Calculated properties

## zinc blende AlN with B on 8.33% of the cation sites and Y on 8.33% of the cation sites, stress-free, one quasi-random Al40B4Y4N48 cell
r2SCAN meta-GGA results
remark: not checked against measurements
energy above the wurtzite phase: 53.3 meV per formula unit

## bare Al(111), ordered monolayer of the thiol C6H6S (R-SH → RS* + ½ H2, R = phenyl), 4.84 molecules per nm², 2 per cell
rev-vdW-DF2 results
remark: this kind of calculation missed its lab check
monolayer thickness d between the uppermost atoms of the uncoated substrate and of the molecules, neglecting H: 6.0 angstrom

## amorphous In-Zn-O with In:Zn = 5:1, O atom (bonded to 4 In; 3.58 Å from the defect) at interstitial H (charge -1; as a hydroxyl; nearest metals Zn at 2.4 Å, Zn at 2.4 Å, Zn at 2.5 Å, In at 2.5 Å and In at 3.1 Å)
LAK on r2SCAN geometries results
remark: such values missed their lab check; a learned potential made the glass; metals trap two of the electrons, and in HSE06 such forms are almost never as stable as charge +1; includes a lasting rearrangement of the glass
¹⁷O quadrupole coupling C_Q (eQV_zz/h): -2.29 MHz

## gaseous ScCl3(thf)⁺, doublet, cation of: trichloro(tetrahydrofuran)scandium
ωB97X-D3(BJ) results
Hirshfeld charge q(Sc): 0.65 e
lowest Hirshfeld (stockholder) charge at any one chlorine centre: -0.16 e
Hirshfeld charge of the most positive chlorine atom: 0.02 e
summed Hirshfeld atomic charges of the THF ligand: 0.47 e
Hirshfeld spin density on Sc: 0.01
lowest Hirshfeld spin population on a single Cl atom: 0.00

## fluorinated rutile SnO2(110) surface with F coverage of 9.3 nm⁻², reaction Sn* + F* + SiI4(g) → SnI* + SiFI3(g) at a top Sn atom (originally bonded to 5 O and 1 F), 1.29 nm² surface cell
r2SCAN+rVV10 results
remark: not checked against measurements; sensitive to the slab's thickness
ΔE_uptake of the ligand: -1.01 eV

## wurtzite AlN in P6_3mc, no. 186, B-Zr pair (B_Al–Zr_Al), charge -1, Cs symmetry, local vibrational mode: the 2nd highest of 2
RPBE at r2SCAN's lattice results
remark: may lie within the host's longitudinal optical band
harmonic vibrational frequency: 939 cm⁻¹

## Ir(111) with no preadsorbed species, band of the Ge-H stretch of GeH3 bonded to Ir (2 modes per cell) at the reacting site after the step GeH4 → GeH3* + H*, cell area 1.0 nm²
rev-vdW-DF2 results
remark: the product may have lower forms
average length of the bonds undergoing the stretching vibration: 1.548 angstrom

## Ni segregant at the Σ11 (332)[1-10] STGB in fcc Cu, Cu-site substitution at the loosest site, GB area per solute 1.20 nm²
r2SCAN meta-GGA results
remark: this method missed its lab check
segregation energy relative to a substitutional site in bulk Cu (negative = favorable segregation): 0.14 eV

## monoclinic ZrO2 in P2_1/c, no. 14, Os on the Zr site (Os_Zr), charge 0, spin 1, about C1 symmetry, nucleus: Zr with 7 O at 2.04 to 2.31 Å, 3.41 Å from the atom with the most spin
HSE06 hybrid DFT results
remark: not checked against measurements
C_Q(⁹¹Zr): -26.8 MHz
nuclear quadrupole coupling asymmetry η: 0.60

## isolated Cu adatom on strained Pt(111) (in-plane ε_xx = ε_yy = −3%)
r2SCAN+rVV10 results
remark: not checked against measurements; the program warned about an electronic state
E_d (hopping, easiest direction): 0.159 eV

## CH3CH2OH* → CH3CH2O* + H* on Mo(110) precovered with 1.7 C6H6/nm², surface cell area 1.75 nm²
harmonic transition-state theory on rev-vdW-DF2 results
remark: this method missed its lab check on clean surfaces' barriers
lg(k_fwd/s⁻¹) at 200 °C: 13.0
lg(k_fwd/s⁻¹) at 300 °C: 13.1
lg(k_fwd/s⁻¹) at 400 °C: 13.1
log10 of the reverse rate constant in s⁻¹ at 300 °C, per site at unit coverages: -2.3

## AlRu in Pm-3m, no. 221, P on Al's site near Al on Ru's site
DFT (PBEsol) results
remark: not checked against measurements; may not be converged with the cell's size
formation energy relative to the P_Ru substitution: -1.33 eV

## polar Pca2₁ ZrO2 with cation-site Y and anion-site Cl fractions of 3.12% and 1.56% respectively, zero external stress, random alloy modelled by one Zr31YO63Cl SQS
r2SCAN+rVV10 results
effective CN of Y: 6.9
average length of bonds to Y: 2.290 angstrom
effective CN of Zr: 6.7
average length of bonds to Zr: 2.149 angstrom
effective CN of O: 3.4
average length of bonds to O: 2.150 angstrom

## SiH3N(CH3)2 adsorbed on Co/Si-terminated CoSi(100) precovered with 0.6 iPr-dad per nm², 1.56 nm² cell, iPr-dad: 1,4-diisopropyl-1,4-diazabutadiene
r2SCAN+rVV10//rev-vdW-DF2 results
remark: the same calculation in rev-vdW-DF2 missed its lab check on clean surfaces; it may split as it lands; an adsorbed state may be short-lived; the slab's lower magnetic state isn't used; the clean surface's cell may differ in width
shift in adsorption energy vs. the clean surface (positive if weaker): 0.04 eV

## SiBr2N(CH3)2–TiSi2(131) adsorption system (Strukturbericht C54 substrate, Si/Ti termination, Miller indices in the a < b < c setting)
rev-vdW-DF2 results
remark: a bond is so stretched that an adsorbate may be little more than its pieces; some starts fell apart, so it may be short-lived
net adsorbate charge (Bader partitioning of the electron density): -0.77 e
change in work function due to adsorption of one adsorbate per 1.11 nm²: -0.17 eV
top harmonic vibrational frequency of the adsorbed species: 3052 cm⁻¹

## gaseous SnCl3(OH), name: trichloro(hydroxo)tin
binary-encounter-Bethe (BEB) theory on G0W0 levels//ωB97X-D3(BJ) results
remark: not checked against measurements
electron-impact total ionization cross section (TICS) at 15 eV: 1.55 Å²
electron-impact total ionization cross section (TICS) at 20 eV: 5.14 Å²
electron-impact total ionization cross section (TICS) at 30 eV: 10.0 Å²
electron-impact total ionization cross section (TICS) at 50 eV: 14.1 Å²
electron-impact total ionization cross section (TICS) at 70 eV: 14.8 Å²
electron-impact total ionization cross section (TICS) at 100 eV: 14.4 Å²

## In-Ga-Zn oxide (amorphous, 1:3:6 metal atomic ratio), O atom (neighbours Ga at 1.86 Å (which has 4 O), Zn at 2.02 Å (4 O), Zn at 2.03 Å (4 O), Zn at 2.11 Å (4 O)), non-defective cell, melt-quench realization 8
r2SCAN ΔSCF results
remark: not checked against measurements; a learned potential made the glass
O 1s BE shift vs. mean O BE of the defect-free film: 0.42 eV

## B4 ZnO, Cr on the Zn site (Cr_Zn), defect conc. 1E20/cm3, q = +2, 2 unpaired e⁻, excl. free-carrier scattering
PBEsol (partly with r2SCAN force constants) + T-matrix and Boltzmann transport results
remark: the same calculation in r2SCAN missed its lab check on dopants that give free carriers; the defect's scattering is probably a little low; leaves out scattering by the defect's spin or reorientation; the longest shear waves are probably too slow
mean phonon-defect scattering rate at 0.5 THz (force-constant perturbation only): 0.019 ns⁻¹
mean phonon-defect scattering rate at 1 THz (force-constant perturbation only): 0.26 ns⁻¹

## diamond cubic Si, Pt-F pair (Pt_Si–F_i), overall spin moment 0 μB when the defect charge is +1, 1 μB when it is 0, metastable arrangement when it is 0
HSE06 hybrid DFT results
remark: it has rearranged away from the named sites; from an extrapolated curve; such barriers missed their lab check, and real ones can be far lower
classical electron-capture energy barrier from the crossing of the configuration-coordinate curves, initial charge +1: 0.13 eV
E_b,p (classical, CC diagram, q = 0 before capture): 1.60 eV

## bare NiSi(010), in the setting Pnma, whose b is the shortest axis, surface Si atom (bonded to 4 Ni and Si, and to N of the adsorbate; 0.1 Å above the adsorbate-free surface's top heavy atom; one of 2 alike) beside intact adsorbed Hf(NEtMe)4, coverage 0.44 per nm²
RPBE ΔSCF on r2SCAN+rVV10 geometries results
remark: its lab check passed, but had no case like this; the thin slab distorts; the surface is metastable, as it has a lower form
Si 2p3/2 core-level binding energy relative to E_F (calibrated against one experimental peak): 99.82 eV
Si 2p3/2 binding energy shift relative to the substrate peak: 0.15 eV

## lone Cs atom on a substrate-free pristine GaSe single layer
HSE06+rVV10 on r2SCAN+rVV10 geometries results
remark: the same calculation in r2SCAN+rVV10 missed its lab check
binding energy at the most stable site, relative to the free atom (positive = bound): 1.26 eV

## In-Ga-Zn oxide (amorphous, 5:1:6 metal atomic ratio), O atom (of a hydroxyl; neighbours Zn at 2.02 Å (which has 4 O), In at 2.12 Å (5 O), In at 2.37 Å (6 O); H at 0.972 Å; 0.97 Å from the defect) at two interstitial H from a split H2 (charge 0; as one H on metal and a hydroxyl; the metals nearest to either H are Zn at 1.7 Å, Zn at 1.8 Å, In at 2.7 Å, Zn at 2.7 Å and Zn at 2.7 Å)
HSE06 on r2SCAN geometries results
remark: such values missed their lab check; a learned potential made the glass
¹⁷O quadrupole coupling C_Q (eQV_zz/h): -6.14 MHz
asymmetry parameter of the nuclear quadrupole interaction: 0.26

## zircon-type HfSiO4, Si-Ti pair (Si_Hf–Ti_Hf), charge +1, spin 1/2, about C1 symmetry, nucleus: O with 2 Si at 1.65 to 1.72 Å, 2.68 Å from the atom with the most spin
r2SCAN on HSE06 geometries results
remark: in a test radical the isotropic part was over 25% off the all-electron value
¹⁷O A_iso: -6.63 MHz
axial component of the ¹⁷O hyperfine tensor, (A∥ − A_iso)/2: -8.09 MHz

## ordered Hf0.5Zr0.5O2 in P2_1, no. 4, Cr interstitial (Cr_i), ordered alloy
DD-RSH-CAM results
remark: a lower state may be missing; this method missed its lab check on levels
PL FWHM (300 K, hole capture, initial charge +2): 0.94 eV

## the reaction cyclo[C(CH2CH3)CH(O)CHCHCH]* → (EtCp)* + O* on Rh(100)
harmonic transition-state theory on rev-vdW-DF2 results
remark: this method missed its lab check on barriers
lg(k_fwd/s⁻¹) at 200 °C: 6.8
lg(k_fwd/s⁻¹) at 300 °C: 8.0
lg(k_fwd/s⁻¹) at 400 °C: 8.8
log10 of the reverse rate constant in s⁻¹ at 300 °C, per site at unit coverages: -0.7

## extra W atom in OSG (SiCOH) with a CH3:Si ratio of 1:3, E_F at midgap
r2SCAN meta-GGA results
remark: not checked against measurements; the glass is a bond-switching model; a higher charge may be more stable; no lower charge was tried
minimum-energy charge state q: 0.00 e

## gas-phase formation of NbHBr4 and SiBr(CH3)3 from NbBr5 and SiH(CH3)3 via ligand exchange
r2SCAN-D4//ωB97X-D3(BJ) results
remark: not checked against measurements
ΔH‡(298 K) relative to separated reactants on the singlet surface: 43.1 kJ mol⁻¹

## SiHCl2 adsorbate on RhSi(011) in the MnP structure type (axis setting b < a < c), Si-terminated and precovered with 12.6 Si atoms per nm², surface cell area 1.58 nm²
rev-vdW-DF2 results
remark: the search may have missed a lower arrangement of the layer
shortest bond from adsorbate Si to surface Si: 2.35 angstrom
Cl–Si bond length in the adsorbate: 2.08 angstrom
Si–H bond length in the adsorbate: 1.49 angstrom

## anatase (TiO2), N-Y pair (N_O–Y_Ti), most stable geometry for each charge state
HSE06 hybrid DFT results
remark: the pair may not be bound; not checked against measurements
relaxation volume for q = -2, E_F at the VBM: 18.8 Å³
relaxation volume of the defect with charge -2, electron chemical potential at the CBM: 19.2 Å³
strain derivative of the defect formation energy, dE_f/dε, for biaxial tension in the (001) plane, q = -2, E_F at the VBM: -272 meV/%
minimum ∂E_form/∂ε over orientations, uniaxial tension along [100] with lateral relaxation, charge state -2, Fermi level at E_v: -125 meV/%
formation energy change per unit tensile strain under [100] uniaxial stress, highest value over orientations, q = -2, E_F at the valence band maximum: -90 meV/%

## polar orthorhombic Hf0.25Zr0.75O2 with Ge substituting for 3.12% of the cations, zero stress, single Zr24Hf7GeO64 SQS, homogeneous polarization switching via Pbcm, O ions crossing the cation planes
r2SCAN+rVV10 results
remark: this method missed its lab check; real films switch at far lower fields
forward intrinsic coercive field (maximum-slope estimate from the switching path): 14.8 MV/cm
E_c,int from the path's maximum slope, backward direction: 15.0 MV/cm

## otherwise H-terminated Ge(001)-(2×1), reaction F* + H* → HF(g) (recombinative desorption) at neighbouring atoms of two dimers in one row (Ge-F and Ge-H), 2.56 nm² surface cell
transition-state theory on rev-vdW-DF2//r2SCAN+rVV10 results
remark: r2SCAN+rVV10 missed its lab check on barriers; the products lie above the transition state
lg(k/s⁻¹) at 300 °C: -0.2
lg(k/s⁻¹) at 400 °C: 1.8
lg(k/s⁻¹) at 500 °C: 3.3

## diffusion of the interstitial N along the coincidence interface of C54 TiSi2(001) with Ti-terminated TiN(111), matched at 7:19 surface cells, rotated by 4.2°, TiN strained by -3.1% and -3.6%, with a the shortest axis and c the longest
DFT (PBEsol) results
remark: the same calculation in r2SCAN missed its lab check; an idealized interface; not relaxed in its magnetic state; the interface was relaxed in a higher electronic state
E_m along [110]: 1.86 eV
in-plane diffusion barrier normal to [110]: 1.86 eV
lowest-direction migration energy relative to bulk: 1.05 eV
migration barrier in the easiest direction minus the bulk's, plus the segregation energy: -1.40 eV